* orthorhombic lithium copper vanadate, at 300 kelvin: r²SCAN heat-capacity-weighted anharmonic linewidth-to-frequency ratio in percent 3.2
* Na2HPO3 (sodium phosphite) (space group P21/c), at 300 kelvin: r²SCAN heat-capacity-weighted anharmonic linewidth-to-frequency ratio in percent 3.3
* K3B6O10Cl (KBOC) (space group R3m), at 300 kelvin: r²SCAN heat-capacity-weighted anharmonic linewidth-to-frequency ratio in percent 2.7
* CsAlO2 (space group Fd-3m), at 300 K: r²SCAN heat-capacity-weighted anharmonic linewidth-to-frequency ratio in percent 4.4
* Li2B2S5 (space group Cmcm), at 300 kelvin: r²SCAN heat-capacity-weighted anharmonic linewidth-to-frequency ratio in percent 2.7
* NaSrRhH6 (space group F-43m), at 300 K: r²SCAN heat-capacity-weighted anharmonic linewidth-to-frequency ratio in percent 1.9
* SrCaN2 (space group C2/m), at 300 K: r²SCAN heat-capacity-weighted anharmonic linewidth-to-frequency ratio in percent 2.0
* LuO2H2Cl (space group P21/m), at 300 kelvin: r2SCAN+rVV10 heat-capacity-weighted anharmonic linewidth-to-frequency ratio in percent 1.8
* Ag4SiO4 (silver orthosilicate) (space group P42/n), at 300 kelvin: r²SCAN heat-capacity-weighted anharmonic linewidth-to-frequency ratio in percent 4.4
* K2CdCr2O8·2H2O (space group P-1), at 300 kelvin: r²SCAN heat-capacity-weighted anharmonic linewidth-to-frequency ratio in percent 4.3
* RbLuS2O8 (space group P2/c), at 600 kelvin: r²SCAN heat-capacity-weighted anharmonic linewidth-to-frequency ratio in percent 5.1
* KBS2O8 (space group P4/ncc), at 600 kelvin: r²SCAN heat-capacity-weighted anharmonic linewidth-to-frequency ratio in percent 3.6